YAlN2 (R-3m), (11-20) surface, 8.0 Å film / DFT-HSE06 / calculated energy gap: 1.90 eV
AgAl (No. 187), (11-20) surface plane, t$_{film}$ = 8.9 Å / DFT-PBE / density of states within about 0.2 eV of the Fermi energy: 0.370 states/eV per atom